Simulation summary

Formula & Space group & Method & Nearest neighbours (C–H) [Å] & Nearest neighbours (C–O) [Å] & Nearest neighbours (C–N) [Å] & Nearest neighbours (Re–C) [Å] & Nearest neighbours (Re–Cl) [Å] \\
\hline
C$_{11}$H$_{6}$ClN$_{4}$O$_{3}$Re & P$\bar{1}$, #2 & r²SCAN+rVV10 & 1.08 & 1.15 & 1.33 & 1.90 & 2.50 \\